First-principles data

ordered Mg0.5Zn0.5Ag (space group Imm2) by DFT (r2SCAN) → reflectance (450 nm) 77 %, reflectance (550 nm) 70 %, reflectance (633 nm) 76 %, reflectance (650 nm) 78 %
Y-Ti-Pt compound Y2TiPt9 (space group P4/mmm) by DFT (r2SCAN) → mean Bader basin volume (Y) 12.1 Å³, mean Bader basin volume (Ti) 8.8 Å³, mean Bader basin volume (Pt) 18.3 Å³
TiNi6Zn (space group P4/mmm) by DFT (r2SCAN) → site moments (Ti) -0.17 μB
cesium cobalt arsenide (CsCo2As2) (space group I4/mmm) by DFT (r2SCAN) → states at the Fermi level 0.35 per eV per atom
CaPtZnAl2 (space group I4mm) by DFT (r2SCAN) → bulk modulus 82 GPa
Tl3Ag2PaSe6 (space group C2/m) by r2SCAN+rVV10 → wavelength (dip in reflectance) 490 nm, reflectance (dip in reflectance) 28 %
Sc-Mg-Sn compound ScMgSn2 (space group I4/mmm) by DFT (r2SCAN) → energy of formation -0.34 eV per atom
Ba2SrCaPt (space group P4/mmm) by DFT (r2SCAN) → unscreened plasma energy of free electrons 2.71 eV, least unscreened plasma energy over polarisations 2.60 eV, lowest plasmon 5.14 eV, plasmonic quality −ε1/ε2 at 633 nm 0.68, sunlight absorbed by an opaque piece 46 %, daylight through a 10 nm film 56 %
Zr-Ta-Os compound ZrTaOs (space group Imma) by DFT (r2SCAN) → permittivity at 633 nm (ε1) 4.5, permittivity at 633 nm (ε2) 27
Sr2MnRh2 (space group Immm) by DFT (r2SCAN) → bulk modulus 63 GPa
Sc-Co-Ni-Sn compound ScCoNiSn (space group F-43m) by DFT (r2SCAN) → states at Fermi level with spin-orbit coupling 0.23 per eV per atom
copper aluminum chromium telluride (CuAlCr4Te8) (space group F-43m) by r2SCAN+rVV10 → band centre from the valence band top (filled shells, Te 5s) -11.54 eV, electrons per atom (filled shells, Te 5p) 4.5, band centre from the valence band top (filled shells, Te 5p) -3.13 eV
Ca-Y-Cu-Au compound CaYCuAu (space group Amm2) by DFT (r2SCAN) → field gradient Vzz (Ca) -0.91 ×10²¹ V/m², field gradient's asymmetry (Ca) 0.48, quadrupole coupling size (Ca) 0.899 MHz, highest NQR line (Ca) 0.188 MHz, field gradient Vzz (Y) -1.57 ×10²¹ V/m², field gradient's asymmetry (Y) 0.51
rubidium sodium hafnium bromide (RbNaHfBr6) (space group P-31c) by DFT (r2SCAN) → r2SCAN gap without the coupling 3.91 eV
PdAl3 (space group Pnma) by DFT (r2SCAN) → mean Bader charge (Pd) -3.88 e, mean Bader charge (Al) 1.29 e
TcBr3Cl (space group Cc) by r2SCAN+rVV10 → hole mass (at 12° from the normal to the bc plane) 5.4 m_e, hole mass (along b) 5.4 m_e, hole mass (at 12° from c) 8.7 m_e